Calculated properties

Formula	Symmetry	System	Functional	Remark	Result
electron-impact ion-pair formation from gas-phase WH₂F₄ giving WH₂F₃⁺ and F⁻	-	-	CCSD(T)//ωB97X-D3(BJ)	not checked against measurements	thermodynamic energy threshold E_thr at 0 K 10.09 eV
(0001)-oriented β-Si₃N₄ with 6.0 NH₂ and 6.0 NH surface species per nm²	-	band of the bend of CH bonded to two C and Hf (the 2nd highest in wavenumber of 5 such; 3 modes per cell) at the reacting site after the step N-H* + Hf(MeCp)2Me(OMe) → N-Hf(MeCp)2(OMe)* + CH4, supercell cross-section 1.5 nm²	r²SCAN+rVV10	such values missed their lab check in r2SCAN+rVV10; the product may have lower forms	lower end of the band's harmonic frequency range 1252 1/cm; max. harmonic freq. in the band 1272 1/cm
Na_W defect in a free-standing 2H-WSe₂ monolayer	-	-	HSE06 hybrid DFT	such sites, shapes and spins missed their lab check	net spin magnetic moment (q = +1) 0.0 μ_B; nearest-neighbor Na–Se distance in charge state +1 2.71 Å; Bader partial charge on the Na atom, cell charge +1 0.80 e; net spin magnetic moment (q = 0) 1 μ_B; nearest-neighbor Na–Se distance in charge state 0 2.70 Å; Bader partial charge on the Na atom, cell charge 0 0.80 e
bixbyite In2O3	Ia-3	vacancy of In, charge -2, spin 1/2, on the In site with 6 O at a mean 2.19 Å, about C1 symmetry, nucleus: In with 6 O at 2.13 to 2.23 Å, 4.71 Å from the atom with the most spin	HSE06 hybrid DFT	this charge is never the stable one; the isotropic part lacks core polarization	indium-115 isotropic HFC constant -19.5 MHz; ¹¹⁵In dipolar hyperfine coupling T (A∥ = A_iso + 2T) 0.99 MHz
gaseous Sb(OMe)⁻	-	doublet, anion of: methoxoantimony	ωB97X-D3(BJ)	-	zero-point vibrational energy (ZPVE) 1.099 eV; min. harmonic vib. freq. 111 1/cm; highest vibrational frequency in the harmonic approximation 2994 1/cm
N(CH3)3 adsorbed on Ru(0001)	-	-	optB88-vdW//rev-vdW-DF2	the same calculation in rev-vdW-DF2 missed its lab check on binding energies	harmonic free energy of adsorption at 10 Pa and 200 °C -0.07 eV; harmonic free energy of adsorption at 10 Pa and 300 °C 0.19 eV; harmonic free energy of adsorption at 10 Pa and 400 °C 0.44 eV
InGaZnO₄ quenched into the amorphous state at 3 K ps⁻¹	-	O atom (bonded to 1 In, 1 Ga and 2 Zn at 1.97 to 2.14 Å), non-defective cell, melt-quench realization 1	r²SCAN with semicore states	such values missed their lab check; a learned potential made the glass	¹⁷O QCC (C_Q) -1.16 MHz
gas-phase dissociative electron attachment e⁻ + AlH3(NMe3) → AlH2(NMe3) + H⁻	-	-	B2GP-PLYP-D3(BJ)//ωB97X-D3(BJ)	not checked against measurements	thermodynamic energy threshold E_thr at 0 K 3.19 eV